| crystal | symmetry | case | theory | remark | result |
|---|---|---|---|---|---|
| monoclinic ScYGe2O7 | C2 | -0.8% biaxial strain parallel to (001) | DFT-r2SCAN | - | E_strain 1.048 meV/atom; average in-plane stress (σ_xx + σ_yy)/2 (tensile > 0) -1.610 GPa |
| rhombohedral Al3YO6 | R3 | uniaxial [0001] strain of +0.75% | DFT-r2SCAN | - | E_strain 0.506 meV/atom; axial stress under uniaxial loading (tensile positive) 2.236 GPa |
| orthorhombic Zn4CaSe4Te | Imm2 | sheared by +1.5% between the [100] and [010] axes | PET-OMat-S (machine-learned potential) | - | E_strain 0.245 meV/atom; shearing stress 0.177 GPa |
| AlB2P2As | I-4m2 | +3% biaxial strain in the (100) plane, other dimensions held | PET-OMat-S (machine-learned potential) | - | E_strain 24.77 meV/atom; average in-plane stress (σ_xx + σ_yy)/2 (tensile > 0) 8.123 GPa |
| rhombohedral ordered In0.5Ga0.5P0.25As0.75 | R3m | +3% biaxial strain parallel to (10-10) | Hartree-Fock | - | E_strain 23.37 meV/atom; average in-plane stress (σ_xx + σ_yy)/2 (tensile > 0) 4.515 GPa |
| monoclinic Ga2Se3 | - | +4.5% (010) biaxial strain, out-of-plane dimension fixed | DFT (LDA) | - | E_strain 26.56 meV/atom; average in-plane stress (σ_xx + σ_yy)/2 (tensile > 0) 3.686 GPa |
| monoclinic IrCdRbBr4Cl2 | C2 | +1.2% biaxial strain parallel to (100) | DFT-r2SCAN | - | E_strain 0.656 meV/atom; average in-plane stress (σ_xx + σ_yy)/2 (tensile > 0) 0.263 GPa |
| ScGaAl2N4 | Pmm2 | +3% biaxial strain in the (001) plane | vdW-DF2 | - | E_strain 13.58 meV/atom; average in-plane stress (σ_xx + σ_yy)/2 (tensile > 0) 5.676 GPa |
| NaLiCuPS4 | I-4 | +0.8% biaxial strain in the (001) plane | DFT-r2SCAN | - | E_strain 0.319 meV/atom; average in-plane stress (σ_xx + σ_yy)/2 (tensile > 0) 0.322 GPa |
| tetragonal Li2MgSiTe4 | I-42m | uniaxial [100] strain of -1% | MACE-MPA-0 (machine-learned potential) | - | E_strain 0.201 meV/atom; axial stress under uniaxial loading (tensile positive) -0.205 GPa |
| rhombohedral B5P3AsSb | R3m | sheared by +5.4% between the [1-100] and [0001] axes | PBE0 | - | E_strain 14.93 meV/atom; shearing stress 6.672 GPa |
| chalcopyrite ZnGeP2 | I-42d | +0.5% biaxial strain in the (110) plane | DFT (LDA) | - | E_strain 0.583 meV/atom; average in-plane stress (σ_xx + σ_yy)/2 (tensile > 0) 0.961 GPa |
| hexagonal YSi2 | - | uniaxial [1-100] strain of +1.2% | DFT-PBEsol | doubtful | E_strain -1.577 meV/atom |
| trigonal Ga5InP3Sb3 | P3m1 | -3% biaxial strain parallel to (11-20) | PET-MAD-S 1.6 (machine-learned potential) | - | E_strain 18.03 meV/atom; average in-plane stress (σ_xx + σ_yy)/2 (tensile > 0) -3.872 GPa |
| MgZnO2 | P-3m1 | +1% uniaxial strain along [0001], other dimensions held | DFT (LDA) | - | E_strain 1.029 meV/atom; axial stress under uniaxial loading (tensile positive) 3.547 GPa |
| orthorhombic Li3ClI2 | Imm2 | +1.5% biaxial strain parallel to (001) | DFT-PBEsol | - | E_strain 0.503 meV/atom; average in-plane stress (σ_xx + σ_yy)/2 (tensile > 0) 0.190 GPa |